Simulation summary

Formula; Space group; System; Functional; Semilocal ionisation energy [eV]; Semilocal electron affinity [eV]
BaSF; C2/m; (1 1 1) surface; DFT-r2SCAN; 4.49; 1.73